First-principles data

Within r2SCAN+rVV10, one Kr atom in low-density a-SiO2 (transition-state structure in the ring of 10 Si and 10 O forming one cell's limiting constriction, whose centre lies 2.87 Å from the nearest atom of the undistorted network, shortest contact 3.01 Å from guest Kr to host O) (remark: the glass is a bond-switching model) is found to have a harmonic wavenumber of the guest with the glass held still (highest mode) of 110 cm-1 and a harmonic wavenumber of the guest with the glass held still (2nd highest mode) of 60 cm-1.
One H2O molecule in organosilicate glass (SiCOH) with 25% of its bridges as Si-CH2-Si (Si32C16O48H32 model) (at rest in the lowest-energy site of one cell, centered 2.52 Å from the nearest atom of the pristine glass, shortest contact H–O 2.09 Å) was studied in r2SCAN+rVV10 (remark: the glass is a bond-switching model), where its harmonic wavenumber of the guest with the glass held still (highest mode) equals 3790 cm-1, its harmonic wavenumber of the guest with the glass held still (2nd highest mode) equals 3690 cm-1, its harmonic wavenumber of the guest with the glass held still (3rd highest mode) equals 1590 cm-1, its harmonic wavenumber of the guest with the glass held still (4th highest mode) equals 520 cm-1, its harmonic wavenumber of the guest with the glass held still (5th highest mode) equals 480 cm-1 and its harmonic wavenumber of the guest with the glass held still (6th highest mode) equals 270 cm-1.